As vacancy decorated with 2 F near the interface of Al₂O₃ on an As-terminated GaAs(001) substrate, 0.7 Å below the upper Al₂O₃/As-terminated GaAs(001) interface (interface 1), in the GaAs; DFT-HSE06 (remark: one site in one model; a metastable level; includes a wider rearrangement of the stack; the defect moves or rebonds away from this site; this method missed its lab check); thermodynamic charge transition level ε(+1/0) referenced to the GaAs valence band maximum: 1.19 eV
amorphous CaMgSi2O6, one N2 molecule, at one cell's bottleneck, in a ring of 2 Ca, 1 Mg, 4 Si and 7 O atoms, centred 2.17 Å from the nearest atom of the undisturbed glass, closest contact N to O 2.43 Å; r2SCAN+rVV10 (remark: a learned potential made the glass; bonds of the glass change); hop length: 6.9 Å; largest net host-atom displacement for the hop across the barrier: 0.1 Å; diffusion barrier of that individual hop from its less stable site, with coarser settings: 1.71 eV; saddle-point energy of that single hop relative to its lower-energy endpoint (lower-precision settings): 1.78 eV
a-InGaO (In:Ga = 1:5), O atom (bonded to 3 Ga at 1.86 to 2.20 Å), defect-free, melt-quenched sample 8; DFT-r2SCAN (remark: such values missed their lab check; a learned potential made the glass); ¹⁷O C_Q: 3.26 MHz; asymmetry parameter of the nuclear quadrupole interaction: 0.39
aqueous equilibrium [As(HPO₄)(OH)₄]⁻ ⇌ [AsO₂(HPO₄)(OH)]²⁻ + H₂O + H⁺, ligand, in any protonation state: phosphate; ωB97M-V/SMD//B3LYP-D4 with 12 explicit outer waters (remark: this method missed its lab check; the method's mean absolute error on like measurements is 1.6 log units); pK_a at 25 °C: -0.1; standard Gibbs free energy change for the reaction at 25 °C: -0.7 kJ mol⁻¹
clean rutile-type GeO₂(110), etch step *GeCl2 + HCl(g) → *GeCl2-Cl + H (on 1 O) (HCl splitting its H-Cl bond; once the site has reacted with 2 HCl), 1.07 nm² supercell; HSE06-D3(BJ)//r2SCAN+rVV10 (remark: not checked against measurements; an adsorbed atom ends beneath the surface; other bonds change too; sensitive to the slab's thickness); energy of the same dissociation from the separated reactants to its lowest product found, which may be bonded otherwise than in the equation: -1.11 eV
amorphous oxide with a metal composition of In:Ga:Zn = 4:1:1, O atom (bonded to 2 In and 1 Ga at 1.88 to 2.13 Å), defect-free, melt-quenched sample 5; HSE06 on r2SCAN geometries (remark: such values missed their lab check; a learned potential made the glass); ¹⁷O C_Q: 5.74 MHz
the reaction Rh(C2H4)2(acac)* → Rh(C2H4)2* + acac* on Rh(211) precovered with 7.3 CO per nm², 1.78 nm² cell, acac: acetylacetonate; RPBE//rev-vdW-DF2 (remark: the barrier may be far too high, as the path may not begin at the reactant's lowest pose; a lower path may have been missed); ETS relative to the gas-phase reactant: 3.06 eV
gaseous GaMe2(OPh), name: dimethyl(phenoxo)gallium; binary-encounter-Bethe (BEB) theory on G0W0 levels//ωB97X-D3(BJ) (remark: not checked against measurements); energy of the electron-impact ionisation cross-section maximum: 74 eV
Al₂Au (space group #225), solute Pt atoms, Δμi ≤ 0 and vacancy E_f ≥ 0 as the only bounds on the rich limits, no limits from other compounds; optB86b-vdW on r2SCAN geometries (remark: the same calculation in r2SCAN missed its lab check; this route is in doubt); equilibrium Ea for Al-vacancy-assisted diffusion from the ground-state site, Au-rich: 3.06 eV; Q (V_Al mechanism, equilibrium, Al-rich, from the most stable site): 5.70 eV
a shorted capacitor of polar (Pca21) Hf0.5Zr0.5O2 (001) between W(110) electrodes, 8 cation planes thick, ordered alloy, bcc W strained to fit the film, single domain, polarization counted from cubic fluorite, with Sn in place of all the outermost cations at its top interface, polarized toward the top interface; LDA on r2SCAN+rVV10 geometries (remark: the same calculation in HSE06 missed its lab check; an interface reacted); EC − EF at the interface that the polarisation points away from: 1.49 eV; φBn at the interface where P points from the film into the electrode: 2.14 eV; EF − EV at the interface that the polarisation points away from: 2.57 eV; hole Schottky barrier height with polarization pointing toward the interface: 1.92 eV
As₂Se₃ in non-crystalline form, one H2O molecule, at one supercell's bottleneck, with a closest H–Se contact of 2.28 Å and its centre 2.18 Å from the nearest atom of the empty host; PBE0-D3(BJ) on r2SCAN+rVV10 geometries (remark: not checked against measurements; a learned potential made the glass); energy barrier for permeation from the gas phase to the highest saddle point on the most favourable path through the glass: -0.08 eV; diffusion barrier (highest point on the lowest-barrier path through the glass, relative to the lowest-energy site): 0.50 eV
intermediate in the aqueous oxidation of the Si-Si bond of Si(OSiH3)(SiH3)(OH)-SiH3 (a cluster model of silicon with oxygen) by peracetic acid, 3 further explicit waters, etchant at 1 mol/L, multistep oxidation; at this point: adduct; ωB97M-V/SMD//B3LYP-D4; partial charge on the central Si from IAO population analysis: 1.11 e; leaving Si atom charge (IAO): 0.30 e
the reaction AlCl3* → AlCl2* + Cl* on Al-terminated RuAl(100) precovered with 5.6 Cl per nm², 1.07 nm² cell; r2SCAN+rVV10//rev-vdW-DF2 (remark: the same calculation in rev-vdW-DF2 missed its lab check on clean surfaces' barriers; the saddle has no imaginary mode on a rigid slab; the search may have missed a lower arrangement of the layer); activation barrier relative to the adsorbed reactant: 0.65 eV
RuCl₂(CO)₃ adsorbed on O-precovered Ru(0001) with 10.1 O atoms per nm², 1.59 nm² surface supercell; rev-vdW-DF2; closest Cl(ads)–Ru(surf) contact: 2.44 Å; largest Ru-C bond length inside the adsorbate: 1.92 Å; largest C-O bond length inside the adsorbate: 1.15 Å; largest Ru-Cl bond length inside the adsorbate: 2.52 Å
amorphous Ga-Zn oxide (Ga:Zn = 2:1), Ga atom (bonded to 4 O; 3.93 Å from the defect) at interstitial H (charge -1; as H on metal; nearest metals Ga at 1.5 Å, Zn at 2.2 Å, Ga at 2.7 Å, Ga at 3.2 Å and Zn at 3.7 Å); LAK on r2SCAN geometries (remark: such values missed their lab check; a learned potential made the glass; usually not the lowest form at this charge); C_Q(⁷¹Ga): 16.7 MHz
MFM capacitor at V = 0 (film: Pca21 HfO₂ (001), both electrodes: W (110)), 8-cation-plane slab, tungsten in the bcc structure strained in plane to fit the ferroelectric, abrupt interfaces, no domain walls, polarization taken relative to the cubic CaF2-type phase; RPBE on r2SCAN+rVV10 geometries (remark: not checked against measurements); Ez in the film (+z along the out-of-plane polarization): 2.6 MV/cm
gaseous RhCp(vtms), name: (cyclopentadienyl)(vinyltrimethylsilane)rhodium; G0W0@ωB97X-D3(BJ)//ωB97X-D3(BJ) (remark: not checked against measurements); binding energy of occupied level 25, counted from the highest, with levels of like energy grouped: 23.4 eV; binding energy of occupied level 26, counted from the highest, with levels of like energy grouped: 26.9 eV
uncovered (111) face of copper, band of the C-C stretch of CH bonded to two C and Ru (the higher in wavenumber of 2 such; 2 modes per cell) at the reacting site after the step RuCp2 → Ru(C5H5)* + C5H5*, 0.9 nm² supercell; DFT-PBEsol (remark: the product may have lower forms); average bond length for the stretching mode: 1.435 Å
hydroxylated α-Al₂O₃(0001) surface with 15.3 bridging OH groups per nm², S atom (in a molecule with no bond to the surface; bonded to H and C; accepting an H bond from O, donating an H bond to O) of intact adsorbed PhSH, coverage = 0.73/nm2; HSE06 ΔSCF on r2SCAN+rVV10 geometries (remark: its lab check passed, but had no case like this); EB(S 2p3/2) (adsorbate-free surface E_vac = 0, calibrated to one experimental line): 167.94 eV
clean (101̄0)-oriented GaN surface, surface Ga atom (bonded to 3 N, and to Cl of the adsorbate; level with the adsorbate-free surface's top heavy atom; one of 2 alike) beside intact adsorbed AlCl3, coverage = 1.01/nm2; r2SCAN ΔSCF on r2SCAN+rVV10 geometries (remark: its lab check passed, but had no case like this; its calibration, in a metal, may not carry over; at best metastable, as a reacted form is lower); EB(Ga 2p3/2) (adsorbate-free surface E_vac = 0, calibrated to one experimental line): 1121.87 eV
4H-SiC, Mo-on-Si substitution (MoSi), 4H polytype, charge 0, spin 1, on the quasi-cubic site of Si, about C3v symmetry, nucleus: C with 4 Si at 1.88 to 1.89 Å, 4.35 Å from the atom with the most spin, mean of 6 alike; PBEsol on HSE06 geometries; ¹³C Fermi contact term a: 1.92 MHz; dipolar ¹³C hyperfine coupling constant T (A∥ = a_iso + 2T): 0.33 MHz; integrated spin magnetization in the atom's Voronoi volume: 0.004 electrons
HCOOH(ads) → HCO(ads) + OH(ads) on F-covered Mo(321), initial F coverage 10.8 atoms nm⁻², 1.11 nm² surface supercell; harmonic transition-state theory on rev-vdW-DF2 (remark: this method missed its lab check on clean surfaces' barriers; the layer rearranges into a higher form than its reference, and a lower one may exist); 300 °C reverse rate constant per site at unit coverages, log10(k/s⁻¹): 0.6
MoSi₂ (space group #139), brittle cleavage along a (001) sheet of Sn solutes occupying Si lattice sites, C11b, Sn areal density 2.44 atoms/nm², i.e. 1 per 4 primitive cells of the cleavage plane, no net charge, cleavage between layers separated by 1.33 Å, symmetric Si termination; RPBE on rescaled r2SCAN geometries (remark: not checked against measurements); change in the work of rigid separation from the pure host value, per tin atom: -1.56 eV; maximum traction under rigid separation (estimated at the r2SCAN peak-traction opening): 27.9 GPa; estimated change in peak cohesive stress (σ_max − σ_max,pure)/σ_max,pure at the r2SCAN peak-traction opening: -13.4 %
Ga-site vacancy close to the Al₂O₃/In₀.₅Ga₀.₅As(001) interface (As-terminated substrate), 5.4 Å from interface 2 on the In₀.₅Ga₀.₅As side, lower As-terminated In₀.₅Ga₀.₅As (001) abutting Al₂O₃, 4×As coordination; TASK (remark: one site in one model; the defect moves or rebonds away from this site; includes a wider rearrangement of the stack; the same calculation in HSE06 missed its lab check); effective correlation energy U (negative for negative-U behavior), charge state -1: 0.73 eV; effective correlation energy U (negative for negative-U behavior), charge state -2: -0.25 eV